Calculated properties

Formula & Symmetry & System & Method & Remark & Result \\
\hline
anatase (TiO2) & - & Fe substitutional on Ti (Fe_Ti), net spin 4 μB at charge +2 and 3 μB at charge +1 & r2SCAN & the same atoms are lower as another defect; the spin is unsure; from an extrapolated curve; such barriers missed their lab check, and real ones can be far lower & Marcus barrier for electron capture in charge state +2 0.90 eV \\
monoclinic HfO2 & #14 & vacancy-vacancy pair (Vac_O–Vac_Hf), on the O site with 3 Hf neighbours at a mean 2.08 Å, net spin 0 μB at charge -2 and 1 μB at charge -3, in a metastable form at charge -3 & r2SCAN & the host also self-traps holes; from an extrapolated curve; such barriers missed their lab check, and real ones can be far lower & Marcus activation energy for hole capture by the defect in charge state -3 1.88 eV \\
bixbyite In2O3 & #206 & Ir substitutional on In (Ir_In), on the In site with 6 O neighbours at a mean 2.18 Å, net spin 2 μB at charge +2 and 1 μB at charge +1 & HSE06 & such barriers missed their lab check, and real ones can be far lower & Marcus barrier for electron capture in charge state +2 0.15 eV \\
monoclinic ZrO2 & - & interstitial C atom (C_i), net spin 0 μB at charge 0 and 1 μB at charge -1, in a metastable form at charge 0 & HSE06 & one charge is never the lowest (negative U); the host also self-traps holes; such barriers missed their lab check, and real ones can be far lower & Marcus activation energy for hole capture by the defect in charge state -1 0.85 eV \\
corundum (Al2O3) & - & interstitial Ta atom (Ta_i), net spin 0 μB at charge +3 and 1 μB at charge +2, in a metastable form at charge +2 & DD-r2SCAN & one charge is never the lowest (negative U); it has rearranged away from the named sites; such barriers missed their lab check, and real ones can be far lower & Marcus barrier for electron capture in charge state +3 1.33 eV \\
zinc-blende GaAs & #216 & vacancy-Si pair (Vac_Ga–Si_As), net spin 0 μB at charge -2 and 1 μB at charge -3 & HISS & the pair isn't bound at some charges; such barriers missed their lab check, and real ones can be far lower & Marcus barrier for electron capture in charge state -2 0.04 eV \\
beta-Si3N4 & #176 & Si-Mg pair (Si_N–Mg_Si), on the N site with 3 Si neighbours at a mean 1.74 Å, net spin 1 μB at charge +2 and 0 μB at charge +1, in a metastable form at charge +1 & r2SCAN & it has rearranged away from the named sites; a lower electronic state was found; other motions may carry the capture; such barriers missed their lab check, and real ones can be far lower & Marcus barrier for electron capture in charge state +2 0.59 eV \\
wurtzite AlN & - & vacancy-C pair (Vac_Al–C_N), net spin 1 μB at charge +3 and 0 μB at charge +2 & DD-r2SCAN & it has rearranged away from the named sites; the same atoms are lower as another defect; an unsure charge correction; the carrier changes its orbital on the way; such barriers missed their lab check, and real ones can be far lower & Marcus activation energy for hole capture by the defect in charge state +2 0.04 eV \\
A-type La2O3 & - & Sb substitutional on La (Sb_La), net spin 1 μB at charge -1 and 0 μB at charge -2, in a metastable form at charge -2 & DD-r2SCAN & one charge is never the lowest (negative U); the host also self-traps holes; such barriers missed their lab check, and real ones can be far lower & Marcus activation energy for hole capture by the defect in charge state -2 1.75 eV \\
β-Ga2O3 & - & vacancy-C pair (Vac_O–C_O), on the O site with 4 Ga neighbours at a mean 2.01 Å and the O site with 3 Ga neighbours at a mean 1.87 Å, net spin 0 μB at charge +2 and 1 μB at charge +1, in a metastable form at charge +1 & HISS & one charge is never the lowest (negative U); one vibration describes it poorly; from an extrapolated curve; such barriers missed their lab check, and real ones can be far lower & Marcus barrier for electron capture in charge state +2 0.11 eV \\
diamond cubic Si & #227 & C-Sb pair (C_i–Sb_Si), net spin 0 μB at charge +1 and 1 μB at charge 0 & DD-r2SCAN & such barriers missed their lab check, and real ones can be far lower & Marcus activation energy for hole capture by the defect in charge state 0 0.34 eV \\
zinc-blende GaP & F-43m & Re on Ga's site, net spin 0 μB at charge 0 and 1 μB at charge -1 & r2SCAN & such barriers missed their lab check, and real ones can be far lower & Marcus barrier for electron capture in charge state 0 0.05 eV \\